Simulation summary

| Formula | Case | Functional | Remark | Result |
|---|---|---|---|---|
| 4H-carborundum | oxygen on the carbon site complexed with a carbon monovacancy (OC–VC), lowest-energy configuration for each charge state | r²SCAN | not checked against measurements | lowest principal value of the elastic dipole (positive if it expands the crystal) (charge +1, Fermi level at the valence band top) -22.7 eV; middle principal value of the elastic dipole (positive if it expands the crystal) (charge +1, Fermi level at the valence band top) -1.3 eV; highest principal value of the elastic dipole (positive if it expands the crystal) (charge +1, Fermi level at the valence band top) 14.8 eV |
| pseudomorphic vanadium on palladium (100) | - | rev-vdW-DF2 | the same calculation in r2SCAN+rVV10 missed its lab check on wetting; the program warned about an electronic state | binding energy per atom of the first monolayer against free atoms (positive if bound) 5.15 eV |
| aqueous equilibrium [TaO(OH)3(H2O)2] + H3P2O7⁻ + H⁺ ⇌ [Ta(H2P2O7)(OH)3(H2O)] + 2 H2O | ligand, in any protonation state: pyrophosphate | LC-ωPBE-D3(BJ)/SMD//B3LYP-D4 with no outer waters and a literature proton hydration energy | not checked against measurements, and ωB97M-V/SMD's mean absolute error on binding constants is 8.1 log units | log10 of the equilibrium constant at 25 °C 19.0 |
| interstitial H in amorphous InGaZnO4 of low density (5.24 g/cm³) | 168-atom sample no. 6 | HISS | a learned potential made the glass; not checked against measurements; corrected for the glass's own relaxation | transition level below conduction band (+1/-1, between each charge's most stable site, counting only the hydride at -1) -0.22 eV; transition level below conduction band (+1/-1, between each charge's most stable site) -0.05 eV |
| decomposition of chemisorbed or physisorbed CH3CH to surface-bound CH2CH and H on N/Ti-terminated TiN(100) | - | harmonic transition-state theory on rev-vdW-DF2 | this method missed its lab check on barriers | log10 of the forward rate constant in s⁻¹ (200 °C) 1.2; log10 of the forward rate constant in s⁻¹ (300 °C) 3.3; log10 of the forward rate constant in s⁻¹ (400 °C) 4.8; log10 of the backward rate constant in s⁻¹ (300 °C, per site at unit coverages) 5.1 |
| isolated neutral Cl–Te diatomic system | zero of energy at infinitely separated atoms, lowest electronic state obtained | scalar-relativistic r2SCAN | not checked against measurements | interaction energy (0.6 Å apart) 947.0 eV; interaction energy (0.7 Å apart) 566.3 eV; interaction energy (0.8 Å apart) 352.4 eV; interaction energy (0.9 Å apart) 230.4 eV; interaction energy (1 Å apart) 154.8 eV; interaction energy (1.1 Å apart) 105.3 eV |
| gas-phase reaction BEt3 → BHEt2 + C2H4 | - | r2SCAN-D4//PBE0-D3(BJ) | not checked against measurements | reaction enthalpy at 298 K 144.7 kJ/mol |
| alpha-aluminium oxide | diffusion of the N(O)-V(O) complex, path: the lowest for long-range travel, charge -1 | HSE | a loosely converged saddle; not checked against measurements | migration barrier 5.16 eV |